formula; case; functional; remark; shortest W–Ni interatomic distance [Å]; shortest W–Al interatomic distance [Å]; Bader charge qB of the W impurity [e]; grain boundary expansion relative to the clean boundary, measured along the boundary normal [Å]
W occupying the Ni sublattice at the Σ9 (221)[1-10] symmetric tilt boundary of CsCl-structured NiAl; 4.06 solute atoms per nm²; r2SCAN meta-GGA; a lower structure may exist; 2.53; 2.59; -2.26; 0.21